DFT results

We ran PET-MAD-S 1.6 (machine-learned potential) on YScGaN3 (space group P3m1, #156) (+2% [11-20] uniaxial strain, lateral dimensions fixed) and found that its energy relative to the unstrained cell is 4.943 meV/atom and its uniaxial stress, positive in tension is 6.497 GPa.
When rhombohedral lithium niobate (space group R3c, #161) (+2.4% strain applied along the [0001] axis) is calculated with PET-MAD-S 1.6+D3(BJ) (machine-learned potential), the energy relative to the unstrained cell is 3.673 meV/atom and the uniaxial stress, positive in tension is 4.725 GPa.